Simulation summary

Calculations on Hf(MeCp)2Me(OMe) adsorbed on amorphous SiO2 with 4.1 F per nm² (not dissociated, surface concentration 0.69E14 cm-2) with r2SCAN+rVV10 (remark: partly dissociated, with a bond stretched by over 18%; one small patch, and a learned potential made the glass; the surface is metastable, as it has a lower form) yield a net Bader charge on the adsorbate of 0.04 e and a vacuum level shift on adsorption of -0.94 eV.

With r2SCAN meta-GGA, we obtain for an O atom (bonded to 3 In and 1 Zn; 2.82 Å from the defect) at an O vacancy holding one H (charge +1; as H on metal; the missing O was bonded to 3 In; nearest metals In at 2.1 Å, In at 2.3 Å, In at 2.5 Å, In at 3.1 Å and In at 3.2 Å) in amorphous In-Zn oxide (In:Zn = 5:1) (remark: not checked against measurements; a learned potential made the glass; without the cell's charged background, about 0.2 eV higher per unit of positive charge; with the core hole its sign may differ) an initial-state O 1s binding-energy shift (relative to its element's mean in the defect-free film) of 0.38 eV and an initial-state O 1s binding-energy shift (relative to the same atom without the defect) of 0.05 eV.

Calculations on F on O's site in amorphous In-Ga oxide (In:Ga = 1:2) (at an O site originally bonded to Ga at 1.86 Å, Ga at 1.87 Å, Ga at 2.06 Å) with HSE06 (relaxed in HSE06) (remark: a learned potential made the glass; not checked against measurements; one site in one model) yield a reaction energy of filling the O vacancy (negative if favourable) (from ½F2, charge 0 when empty and +1 when filled, Fermi level at the conduction band minimum) of -4.49 eV and a reaction energy of filling the O vacancy (negative if favourable) (from ½F2, charge +2 when empty and +1 when filled, Fermi level at the conduction band minimum) of -4.23 eV.

Calculations on CaNi₂P₂ (I4/mmm) with DFT (PBEsol) (remark: not checked against measurements) yield a product ρλ of resistivity and mean free path (constant mean free path, along a) of 13.7 ×10⁻¹⁶ Ω m², a product ρλ of resistivity and mean free path (constant mean free path, along c) of 9.73 ×10⁻¹⁶ Ω m² and a product ρλ of resistivity and mean free path (constant mean free path, averaged over directions) of 12.1 ×10⁻¹⁶ Ω m².

Calculations on CF₃C(O)₂CC(CF₃)O* dissociation into CC(CF₃)O* and CF₃C(O)O* on Rh(211) with rev-vdW-DF2 (remark: not checked against measurements) yield a reaction energy (each species adsorbed separately) of -1.81 eV.

With r2SCAN+rVV10, we obtain for AlN(0001) with 75% of the surface Al atoms terminated by NH₂ and 25% by NH₃, after replacement of 6.0 NH₂/nm² with Br (1.00 nm² slab cell) (remark: a rebuilt layer, which a real surface needn't reach; the polar slab has an unscreened field) a mean Bader charge before the modification (surface Al bonded to 1 Br of the added atoms) of 2.50 e, a mean Bader charge after the modification (surface Al bonded to 1 Br of the added atoms) of 2.47 e, a mean length of the intact back bonds to N before the modification (surface Al bonded to 1 Br of the added atoms) of 1.897 Å and a mean length of the intact back bonds to N after the modification (surface Al bonded to 1 Br of the added atoms) of 1.867 Å.

With r2SCAN meta-GGA, we obtain for diffusion of the Ru vacancy in bulk CsCl-type RuAl (remark: not checked against measurements) a migration barrier of 2.11 eV.

With RPBE ΔSCF on r2SCAN+rVV10 geometries, we obtain for an F atom (bonded to Si; one of 2 alike) of intact adsorbed SiF2 on clean Si-Co-Si trilayer-terminated CoSi₂(111) (coverage 0.91 × 10¹⁴ cm⁻²) (remark: not checked against measurements) a core-level F 1s binding-energy shift (relative to F bonded to Si in gaseous SiF2, after adding the adsorbate-free surface's work function) of -2.39 eV.

With LDA on rescaled PBEsol geometries, we obtain for the (243) surface of Al3Sc (L12 structure, unreconstructed, vicinal to (111), second lowest-energy edge termination in PBEsol at midway chemical potentials, whose least coordinated atom is Al with 6 neighbours, with 0.33 fewer Sc atoms per period than the crystal and its terraces would have) (remark: not checked against measurements) a surface energy (chemical potentials midway between the pure elements' limits) of 1.73 J/m².

Calculations on Fe (single atom) / free-standing pristine 1L GaSe with HSE06+rVV10 on r2SCAN+rVV10 geometries (remark: not checked against measurements; a trap on the path costs more to leave) yield a barrier to pass through the sheet from where it lands of 0.06 eV.

With r2SCAN+rVV10, we obtain for tetragonal (P42/nmc) Hf0.5Zr0.5O2 with Ti on 6.25% of the cation sites (clamped to the polar phase's (001) plane at +1% biaxial strain, in its own lowest orientation, one quasi-random Hf15Zr15Ti2O64 cell) (remark: this method missed its lab check; the tetragonal cell is distorted, and is tetragonal only on average) an energy relative to the polar Pca21 film of 34.0 meV per formula unit.

With r2SCAN+rVV10, we obtain for a free-standing (100) film of 5 cation layers cut from body-centred tetragonal (P42/mnm) GaN (Miller indices referred to a 5.5 × 5.5 × 3.2 Å cell, clean surface) (remark: not checked against measurements) a mean cation Bader charge in cation layer 1 (counted from the surface, mean of both faces) of 1.59 e, a mean cation Bader charge in cation layer 2 (counted from the surface, mean of both faces) of 1.63 e and a mean cation Bader charge in cation layer 3 (counted from the surface, mean of both faces) of 1.63 e.